Calculated properties

According to r²SCAN, rhombohedral Mg2Hg2Se3Te (R3m) has an electron band mass of 0.06 mₑ. According to HSE06+D3(BJ), trigonal Hf2PtS4Se2 (P3m1) has an electron band mass of 0.58 mₑ. According to LDA, trigonal ZrPt3S8 (P-3m1) has an electron band mass of 0.58 mₑ. According to BEEF-vdW, trigonal Ba3SrTaNbO9 (P3m1) has an electron band mass of 1.04 mₑ. At the r²SCAN+D3(BJ) level, orthorhombic Sc4InN5 (Immm) shows an electron band mass of 0.34 mₑ. According to r²SCAN, tetragonal NaCuC2 (P4/mmm) has an electron band mass of 0.34 mₑ. At the EV93 level, orthorhombic Cs2Sn2Br2Cl3I (Amm2) shows an electron band mass of 0.24 mₑ. According to mTASK, tetragonal Ga3Al4Sb7 (I-4m2) has an electron band mass of 0.13 mₑ. At the optPBE-vdW level, monoclinic Cs2SrPb2Se4 (C2/m) shows an electron band mass of 0.38 mₑ. According to PBEsol+D3(BJ), monoclinic Mg3PI3 (Pm) has an electron band mass of 0.22 mₑ. According to rev-vdW-DF2, LaAg2InO4 (P-3m1) has an electron band mass of 0.36 mₑ. According to LDA, cubic LiGaC (F-43m) has an electron band mass of 0.30 mₑ. At the rev-vdW-DF2 level, monoclinic K2ThPbSeS3 (Pm) shows an electron band mass of 0.83 mₑ. At the r²SCAN+SOC level, monoclinic AlSiTe3 (C2/m) shows an electron band mass of 0.45 mₑ. According to r²SCAN+D3(BJ)-ATM, monoclinic In2Ti2O7 (C2/m) (remark: doubtful) has an electron band mass of 0.89 mₑ. At the r²SCAN level, trigonal ScAgSe2 (P3m1) shows an electron band mass of 0.89 mₑ. According to BEEF-vdW, monoclinic Ca2Zn2SeS3 (C2) has an electron band mass of 0.28 mₑ. According to r²SCAN+D3(BJ)-ATM, monoclinic Cs4SiGeS6 (Cm) (remark: doubtful) has an electron band mass of 2.00 mₑ. At the r²SCAN level, tetragonal SrLiSF (P4/nmm) shows an electron band mass of 0.56 mₑ. At the HISS level, InBiO4 (Cmmm) shows an electron band mass of 0.21 mₑ. At the HSE level, monoclinic Pb5S4Te (C2/m) (remark: doubtful) shows an electron band mass of 0.16 mₑ. According to GGA-PBEsol, monoclinic CsNaH4N2 (Pm) has an electron band mass of 0.44 mₑ. According to r²SCAN-L, Mg2Zn2STe3 (Pmm2) has an electron band mass of 0.20 mₑ. According to r²SCAN, Fr2RbBiH5F (I4mm) has an electron band mass of 0.48 mₑ.